hydrolytic Si-O cleavage of SiF3-OB(OH)2 (a cluster representing borosilicate glass) by aqueous acid (H3O⁺) (3 additional explicit H₂O, etchant at 1 mol L⁻¹, associative reaction path) was studied in ωB97M-V/C-PCM//B3LYP-D4 (remark: this method missed its lab check; probably too high, as the hydronium must stay beside the bond), where its Gibbs energy of the fourth transition state relative to the separated reactants (Si-O breaks, 25 °C) equals 70.7 kJ/mol. the aqueous cleavage of the Si-N bond of SiF3-N(CH3)2 (a cluster model of SiCN) by HF (3 further explicit waters, etchant at 1 mol/L, associative path) was studied in ωB97M-V/SMD//B3LYP-D4 (remark: this method missed its lab check; no saddle was found, so a constrained structure stands in for it), where its Gibbs energy of the fourth transition state relative to the separated reactants (Si-N breaks, 25 °C) equals -22.1 kJ/mol. the aqueous cleavage of the Si-C bond of SiF3-C(SiH3)3 (a cluster model of SiC or SiCO) by HF2⁻ (3 further explicit waters, etchant at 1 mol/L, associative path) was studied in ωB97M-V/SMD//B3LYP-D4 (remark: this method missed its lab check; in ωB97M-V/SMD it lies below a neighboring minimum, so is no barrier from that side), where its Gibbs energy of the fourth transition state relative to the separated reactants (2 H transfers, 25 °C) equals 69.7 kJ/mol. the aqueous cleavage of the Hf-O bond of HfF3-OSi(OH)3 (a cluster model of a silicate of Hf) by HF2⁻ (3 further explicit waters, etchant at 1 mol/L, a path on which the metal first binds the new group) was studied in PBE0-D3(BJ)/SMD//B3LYP-D4 (remark: this method missed its lab check; includes the metal's uptake of water; the metal may hold too few waters; forms with a further bridge, which can be much lower, were left out), where its Gibbs energy of the fourth transition state relative to the separated reactants (Hf-O breaks, 25 °C) equals -88.3 kJ/mol. the aqueous cleavage of the Si-N bond of SiF3-NHCH3 (a cluster model of SiCN) by water (helped by H3PO4) (3 further explicit waters, etchant at 1 mol/L, associative path) was studied in PBE0-D3(BJ)/SMD//B3LYP-D4 (remark: this method missed its lab check), where its Gibbs energy of the fourth transition state relative to the separated reactants (Si-O breaks and H transfer, 25 °C) equals -9.7 kJ/mol, its Gibbs energy of the fourth intermediate relative to the separated reactants (adduct, 25 °C) equals -52.2 kJ/mol, its Gibbs energy of the fifth transition state relative to the separated reactants (Si-N breaks, 25 °C) equals -2.7 kJ/mol and its Gibbs energy of the product complex relative to the separated reactants (25 °C) equals -72.3 kJ/mol.